Simulation summary

PET-OMat-S (machine-learned potential) run on Heusler LiAg2In (No. 225) finished: polycrystalline shear modulus in the Voigt-Reuss-Hill approximation = 19.02 GPa, polycrystalline Young's modulus (Hill) = 51.47 GPa, elastic modulus C11 = 68.12 GPa, elastic modulus C12 = 53.54 GPa, elastic modulus C44 = 35.34 GPa, Voigt-Reuss-Hill Poisson ratio ν_VRH = 0.353